Simulation summary

We ran r2SCAN+rVV10 on the band of the rock of CH3 bonded to C (the 3rd highest in wavenumber of 4 such; 2 modes per cell) at the reacting site after the step ZnEt2 → ZnEt* + Et* on bare Ru(0001) (1.0 nm² cell) (remark: such values missed their lab check in r2SCAN+rVV10; the product may have lower forms) and found that its lower end of the band's harmonic frequency range is 990 1/cm and its maximum harmonic wavenumber among the band's modes is 996 1/cm.

We ran r2SCAN+rVV10 on the band of the antisymmetric deformation of CH3 bonded to Al (6 modes per cell) at the reacting site after the step O-SiMe3* + [AlMe2(OiPr)]2 → O-Al2Me3(OiPr)2* + SiMe4 (earlier: SiMe3(NMe2) binds at O-H and loses NMe2 as HNMe2) on α-cristobalite SiO2(101) surface with 4.9 single silanol groups per nm² (in-plane cell area of 1.6 nm²) (remark: such values missed their lab check in r2SCAN+rVV10; the product may have lower forms) and found that its lower end of the band's harmonic frequency range is 1435 1/cm and its maximum harmonic wavenumber among the band's modes is 1457 1/cm.

We ran r2SCAN+rVV10 on the band of the bend of OH bonded to two Al (the 2nd highest in wavenumber of 7 such; 2 modes per cell) at the reacting site before the step O-H* + (O)2MoF4* → (O)3MoF3* + HF (earlier: MoF6 binds at O-H and loses F as HF, then the grafted group loses F as HF to another O-H) on surface-hydroxylated α-Al2O3(0001) with bridge-bonded OH at an areal density of 15.3 nm⁻² (in-plane cell area of 1.4 nm²) (remark: such values missed their lab check in r2SCAN+rVV10) and found that its lower end of the band's harmonic frequency range is 949 1/cm and its maximum harmonic wavenumber among the band's modes is 957 1/cm.

We ran r2SCAN+rVV10 on the band of the Hf-N stretch of NH2 bonded to Hf (mixed with the rock of CH3 bonded to N; 2 modes per cell) at the reacting site before the step N-Hf(NH2)(NMe2)2* + NH3 → N-Hf(NH2)2(NMe2)* + HNMe2 (earlier: Hf(NMe2)4 binds at N-H and loses NMe2 as HNMe2, then NH3 replaces the grafted group's NMe2 with NH2, releasing HNMe2) on β-Si3N4(0001) with 6.0 NH2/nm² and 6.0 NH/nm² (in-plane cell area of 1.5 nm²) (remark: such values missed their lab check in r2SCAN+rVV10; less sure, as it couples to atoms that were held) and found that its lower end of the band's harmonic frequency range is 514 1/cm, its maximum harmonic wavenumber among the band's modes is 533 1/cm, its harmonic IR band position for out-of-plane polarization is 533 1/cm and its ν̃_harm for in-plane polarised light is 519 1/cm.